Simulation summary

| crystal | system | functional | remark | result |
|---|---|---|---|---|
| initially clean m-HfO2(-111) carrying 1.5 added HF per nm² | recoil ejection of F from the surface, fluorine at a depth of 0.07 Å from the slab's highest atom, attached through 1 F–Hf bond, recoiling perpendicularly outward, 0 K, 1.31 nm² cell | r²SCAN+rVV10 on r²SCAN geometries | not checked against measurements | neutral F removal energy at frozen geometry 7.30 eV |
| initially bare Ge(100), with buckled dimers (p(2×2)), then modified (added Br: 12.5 per nm²) | recoil ejection of GeBr2 from the surface, kick along the outward normal to the group GeBr2 as a whole, which has 2 Ge-Ge bonds to the surface and whose Ge lies 1.57 Å below the highest atom, 1.28 nm² cell at 0 K | HSE06 on r²SCAN geometries | the same calculation in r2SCAN missed its lab check on differences between elements' cohesive energies | unrelaxed binding energy of GeBr2 (cost of removal as a neutral unit, all atoms fixed) 2.01 eV |
| fluorinated (0001) surface of α-Al2O3, with 5.1 terminal and 5.1 bridging F per nm² | recoil ejection of AlF from the surface, AlF kicked as a unit along the outward surface normal, shared ligands included, bound by 5 Al-O and 2 F-Al bonds, Al 3.24 Å below the topmost atom, 1.37 nm² supercell, T = 0 K | HSE06 on r²SCAN geometries | not checked against measurements | unrelaxed binding energy of AlF (cost of removal as a neutral unit, all atoms fixed) 14.34 eV |
| (100)-oriented molybdenum with 7.6 × 10¹⁴ sulfur atoms/cm² added to its bare surface | recoil ejection of MoS from the surface, MoS incl. shared ligands, outward surface-normal kick, 9 Mo-Mo, 3 Mo-S, 4 S-Mo surface bonds, Mo 1.25 Å below the top atom, 0.79 nm² cell, 0 K | RPBE on r²SCAN geometries | the same calculation in r2SCAN missed its lab check on differences between elements' cohesive energies | unrelaxed binding energy of MoS (cost of removal as a neutral unit, all atoms fixed) 8.35 eV |
| AlN(0001) with three F for every four top Al atoms | recoil ejection of AlF from the surface, COM kick to AlF along the outward normal, 3 Al-N bonds to slab, group's Al at depth 1.67 Å from topmost atom, A_cell = 1.00 nm², T = 0 K | PBEsol on r²SCAN geometries | not checked against measurements | unrelaxed binding energy of AlF (cost of removal as a neutral unit, all atoms fixed) 9.31 eV |
| Si(110) with an on-top H monolayer (one per top Si) in which F replaces H at an areal density of 2.4 nm⁻² | recoil ejection of SiF from the surface, center-of-mass impulse on SiF along the outward normal, with its Si atom 1.31 Å below the highest atom and 3 Si-Si bonds to the substrate, cell area 1.25 nm², T = 0 K | RPBE on r²SCAN geometries | the same calculation in r2SCAN missed its lab check on differences between elements' cohesive energies | unrelaxed binding energy of SiF (cost of removal as a neutral unit, all atoms fixed) 5.80 eV |
| initially bare Al(100), then modified (added F: 9.4 per nm²) | recoil ejection of F from the surface, kick along the outward normal to the F atom, which has 1 F-Al bond to the surface and is outermost, 1.27 nm² cell at 0 K | r2SCAN | this method missed its lab check on differences between elements' cohesive energies | neutral F removal energy at frozen geometry 7.16 eV |
| F-dosed single-layer MoS2, 2.9 F per nm² | recoil ejection of F from the surface, 1.40 nm² slab at 0 K, outermost F launched along the outward normal, 1 bond to substrate Mo | r²SCAN+rVV10 on r²SCAN geometries | not checked against measurements | neutral F removal energy at frozen geometry 4.94 eV |
| Cl/Si0.5Ge0.5(100)-(2×1) at a coverage of 1 Cl per dimer atom | recoil ejection of GeCl from the surface, kick 50° from the outward normal at a random open azimuth to the group GeCl as a whole, which has 2 Ge-Ge and 1 Ge-Si bonds to the surface and whose Ge lies 2.05 Å below the highest atom, 1.22 nm² cell at 0 K | HSE06 on r²SCAN geometries | not checked against measurements | unrelaxed binding energy of GeCl (cost of removal as a neutral unit, all atoms fixed) 5.11 eV |
| (110)-oriented tungsten with 10.6 × 10¹⁴ hydrogen atoms/cm² added to its bare surface | recoil ejection of WH from the surface, WH incl. shared ligands, outward surface-normal kick, 10 W-W, 2 W-H, 2 H-W surface bonds, W 1.06 Å below the top atom, 0.85 nm² cell, 0 K | r2SCAN | this method missed its lab check on differences between elements' cohesive energies | unrelaxed binding energy of WH (cost of removal as a neutral unit, all atoms fixed) 10.68 eV |
| initially bare TiN(100), then modified (N replaced by O: 2.8 per nm²) | recoil ejection of Ti from the surface, kick along the outward normal to the Ti atom, which has 3 Ti-N and 2 Ti-O bonds to the surface and lies 0.22 Å below the highest atom, 0.71 nm² cell at 0 K | RPBE on r²SCAN geometries | not checked against measurements; the free atom's calculated spin isn't the real one's | neutral Ti removal energy at frozen geometry 7.76 eV |
| MgO(100) after 5.7 per nm² O-to-2 F replacements on the bare surface | recoil ejection of Mg from the surface, Mg given momentum along the outward surface normal, 3 Mg-O and 2 Mg-F bonds to the rest of the surface, Δz = 2.27 Å below the highest atom, 1.41 nm² cell, 0 K | RPBE on r²SCAN geometries | not checked against measurements | neutral Mg removal energy at frozen geometry 9.89 eV |
| siloxane-reconstructed bare α-quartz SiO2(0001) after addition of HF at 0.7 nm⁻² | recoil ejection of SiF from the surface, COM kick to SiF along the outward normal, 3 Si-O bonds to slab, group's Si at depth 1.52 Å from topmost atom, A_cell = 1.44 nm², T = 0 K | HSE06 on r²SCAN geometries | not checked against measurements | unrelaxed binding energy of SiF (cost of removal as a neutral unit, all atoms fixed) 15.88 eV |
| wurtzite ZnO (10-10) slab, initially bare and then modified by exchanging O for 2 Cl (4.5 per nm²) | recoil ejection of ZnCl from the surface, ZnCl with its bridging ligands kicked collectively along the outward normal, 1 Zn–O + 2 Zn–Cl + 1 Cl–Zn bonds to the surface, Zn depth 1.23 Å below the top atom, cell area 1.34 nm², 0 K | r2SCAN | not checked against measurements | unrelaxed binding energy of ZnCl (cost of removal as a neutral unit, all atoms fixed) 6.34 eV |
| (111)-oriented platinum with 1.2 × 10¹⁴ chlorine atoms/cm² added to its bare surface | recoil ejection of Cl from the surface, topmost Cl, bonded to 3 Pt atoms of the slab, initial velocity along the outward normal, 0.80 nm² supercell, T = 0 K | PBEsol on r²SCAN geometries | the same calculation in r2SCAN missed its lab check on differences between elements' cohesive energies | neutral Cl removal energy at frozen geometry 3.40 eV |